First-principles data

Crystal, Symmetry, System, Functional, Remark, Result
AlCuMo, "Imma, No. 74", -, optB88-vdW, doubtful: it includes the strain energy of another functional's geometry, formation energy -0.1 eV per atom
GaRuSr2, "R3m, No. 160", P = 3 GPa, hybrid DFT (HSE06), -, lowest optical phonon at the zone centre (negative if imaginary) 78.52 cm⁻¹